Q: What does r2SCAN+rVV10 give for MnTaS4 (No. 12)?
A: The Mn-projected spin moment magnitude from a calculation with spin-orbit coupling is 3.53 μ_B and the total spin magnetic moment with spin-orbit coupling is 3.84 μB per formula unit.

Q: What does r2SCAN+rVV10 give for CuPt3O8 (No. 166)?
A: The Cu-projected spin moment magnitude from a calculation with spin-orbit coupling is 0.90 μ_B.

Q: What does r2SCAN+rVV10 give for PuS2I2 (No. 12)?
A: The Pu-projected spin moment magnitude from a calculation with spin-orbit coupling is 3.97 μ_B.

Task: estimate the r2SCAN+U+rVV10 result for InVI4 (No. 12).
Answer: In-projected spin moment magnitude from a calculation with spin-orbit coupling 0.17 μ_B, V-projected spin moment magnitude from a calculation with spin-orbit coupling 2.64 μ_B and total spin magnetic moment with spin-orbit coupling 2.35 μB per formula unit

Q: What does r2SCAN+U+rVV10 give for Tl3Ni2F7 (No. 65)?
A: The Ni-projected spin moment magnitude from a calculation with spin-orbit coupling is 1.72 μ_B.

Q: What does r2SCAN+rVV10 give for CrTeI (Pmmn)?
A: The Cr-projected spin moment magnitude from a calculation with spin-orbit coupling is 3.19 μ_B, the Te-projected spin moment magnitude from a calculation with spin-orbit coupling is 0.22 μ_B and the total spin magnetic moment with spin-orbit coupling is 3.05 μB per formula unit.

Task: estimate the r2SCAN+rVV10 result for Zr3IBr7 (P3m1).
Answer: Zr-projected spin moment magnitude from a calculation with spin-orbit coupling 0.37 μ_B and total spin magnetic moment with spin-orbit coupling 2.00 μB per formula unit

Task: estimate the r2SCAN result for CaIrO3 (No. 62).
Answer: Ir-projected spin moment magnitude from a calculation with spin-orbit coupling 0.00 μ_B and total spin magnetic moment with spin-orbit coupling 0.00 μB per formula unit

Q: What does r2SCAN+U+rVV10 give for ordered TiI0.5Br0.5Cl (No. 31)?
A: The Ti-projected spin moment magnitude from a calculation with spin-orbit coupling is 1.55 μ_B.

Task: estimate the r2SCAN+rVV10 result for VTeS (R-3m).
Answer: V-projected spin moment magnitude from a calculation with spin-orbit coupling 1.38 μ_B

Q: What does r2SCAN+rVV10 give for NiVTe4 (P2/m)?
A: The V-projected spin moment magnitude from a calculation with spin-orbit coupling is 1.82 μ_B.

Task: estimate the r2SCAN result for GaCrTaO6 (P42nm).
Answer: Cr-projected spin moment magnitude from a calculation with spin-orbit coupling 1.72 μ_B and total spin magnetic moment with spin-orbit coupling 2.00 μB per formula unit

Q: What does r2SCAN give for Cu3Au-type VPt3?
A: The V-projected spin moment magnitude from a calculation with spin-orbit coupling is 1.68 μ_B and the total spin magnetic moment with spin-orbit coupling is 1.42 μB per formula unit.

Task: estimate the r2SCAN result for double perovskite Ca2CoReO6.
Answer: Co-projected spin moment magnitude from a calculation with spin-orbit coupling 2.52 μ_B and Re-projected spin moment magnitude from a calculation with spin-orbit coupling 0.37 μ_B

Q: What does r2SCAN+U+rVV10 give for RbTl2MoBr8 (No. 10)?
A: The Tl-projected spin moment magnitude from a calculation with spin-orbit coupling is 0.18 μ_B and the Mo-projected spin moment magnitude from a calculation with spin-orbit coupling is 2.15 μ_B.

Task: estimate the r2SCAN+rVV10 result for NiPdTe2 (Immm).
Answer: Ni-projected spin moment magnitude from a calculation with spin-orbit coupling 0.60 μ_B and Pd-projected spin moment magnitude from a calculation with spin-orbit coupling 0.19 μ_B

Task: estimate the r2SCAN+rVV10 result for CmHCl2 (No. 160).
Answer: size of the spin moment μ_S per curium atom with spin-orbit interaction included 6.07 μ_B

Q: What does r2SCAN give for Ba3NiIr2O9 (No. 194)?
A: The Ni-projected spin moment magnitude from a calculation with spin-orbit coupling is 1.72 μ_B, the Ir-projected spin moment magnitude from a calculation with spin-orbit coupling is 0.76 μ_B, the O-projected spin moment magnitude from a calculation with spin-orbit coupling is 0.18 μ_B and the total spin magnetic moment with spin-orbit coupling is 5.68 μB per formula unit.